Simulation summary

[DFT-PBEsol] Rh4Fe in R-3m, No. 166, 4 GPa: volume = 12.9 Å³ per atom
[PBEsol+DMFT] Hf4Mn in Ibam, No. 72: theoretical band gap = 0.00 eV